Calculated properties

4H-SiC (P63mc), vanadium (V, which isn't a vacancy) on Si's site next to interstitial C, 4H polytype, charge +1, spin 1, on the quasi-cubic site of Si, about C3v symmetry, nucleus: C with 1 C at 1.32 Å and 3 Si at 1.92 Å, 3.07 Å from the atom with the most spin
functional: PBEsol on HSE06 geometries
remark: the ground state is unsure
¹³C Fermi contact term a: -3.79 MHz
b(¹³C) (where A∥ = a + 2b): -1.93 MHz
N↑ − N↓ in the atom's Voronoi cell: 0.102 electrons

C (Fd-3m), S on C's site next to Si on C's site, charge -1, spin 1/2, about Cs symmetry, nucleus: C with 3 C at 1.50 Å and 1 S at 1.97 Å, with the most spin
functional: DD-PBE0 on HSE06 geometries
¹³C Fermi contact term a: 194 MHz
b(¹³C) (where A∥ = a + 2b): 38.7 MHz
N↑ − N↓ in the atom's Voronoi cell: 0.330 electrons